Computed values

Formula & Symmetry & System & Functional & Remark & Result \\
\hline
AgAu2Cu2 & C2/c & +0.75% biaxial strain in the (001) plane & HSE03 & - & volume per atom 15.6 Å³ per atom \\
LiO2Cl & C2/c & - & PBEsol & - & density 2.580 g/cm³; mean nearest-neighbor separation 1.713 Å; a-axis length 6.008 Å; lattice parameter b 6.148 Å; lattice parameter c 5.940 Å; conventional unit cell angle β 119.2 degrees \\
AlMo3Zr2 & R-3m & - & r2SCAN & - & ρ(300 K) 25.8 uOhm cm \\
ZnKAs & P4/nmm & - & N12 & - & ΔEf -0.34 eV atom⁻¹ \\
ZnSe & I4/m & - & PBEsol & - & lowest zone-center optical phonon frequency (negative if imaginary) 41.70 cm-1 \\
TiHf2SiC4 & P3m1 & - & r2SCAN & - & ΔEf -0.32 eV atom⁻¹ \\
ZnPtZr & P-62m & - & HSEsol & without LO-TO splitting & maximum zone-center phonon frequency (no LO-TO splitting) 224 cm-1 \\
ScLiCl4 & P2/m & - & r2SCAN & doubtful & CBM effective mass 1.58 mₑ \\
AlRuSc2 & Fm-3m & - & PBEsol & without LO-TO splitting & maximum zone-center phonon frequency (no LO-TO splitting) 322 cm-1 \\
CaF2-type Al2Pt & - & +2.4% uniaxial strain along [111], other dimensions held & HSE06 & without LO-TO splitting & maximum zone-center phonon frequency (no LO-TO splitting) 284 cm-1 \\
CuScOS & R-3m & - & r2SCAN & - & volume per atom 13.6 Å³ per atom \\
Ti2RuZn & P4/mmm & +1% uniaxial strain along [001] & HSE06 & - & volume per atom 14.8 Å³ per atom \\
LaSc3S4 & Pm-3m & - & WC & - & density of states within about 0.2 eV of the Fermi energy 0.560 states/eV per atom \\
TaNbAsP & Pmm2 & -2% biaxial strain in the (001) plane & r²SCAN-L & - & density of states within about 0.2 eV of the Fermi energy 0.135 states/eV per atom; E(ε) − E(0) 15.42 meV per atom; average in-plane stress (σxx + σyy)/2 (tensile > 0) -7.245 GPa \\
ordered Si0.75Ge0.25O2 & Pmmm & - & PBEsol & - & lowest zone-center optical phonon frequency (negative if imaginary) 191.8 cm-1; ⟨ε∞⟩ 3.688; mean long-wavelength refractive index 1.921 \\
SrCd2PtPb & I4mm & on the lattice of SrMg2PtPb & HSE06 & - & density of states within about 0.2 eV of the Fermi energy 0.473 states/eV per atom \\